| crystal | space group | functional | result |
|---|---|---|---|
| Ba6AmCl2F12 | P-6, #174 | r2SCAN shifted to the HSE06 gap | n⊥c (λ = 589 nm) 1.66; refractive index for 589 nm light polarised parallel to the c-axis 1.65 |
| CsTaTeO6 | P312, #149 | r2SCAN shifted to the HSE06 gap | n⊥c (λ = 589 nm) 1.85; refractive index for 589 nm light polarised parallel to the c-axis 1.74 |
| C6H6FeN3O2S | P-1, #2 | r2SCAN+rVV10 shifted to the HSE06 gap | refractive index n at 7° from [010] (λ = 589 nm) 1.90; refractive index at 589 nm at 36° to the c axis 2.62; refractive index at 589 nm for light polarized at 38° to a 2.69 |
| CsCoTiSe3 | P21/m, #11 | r2SCAN+rVV10 shifted to the HSE06 gap | refractive index at 589 nm for light polarized at 31° to a 3.05; refractive index nb at 589 nm 3.12; refractive index at 589 nm at 58° to the c axis 2.95 |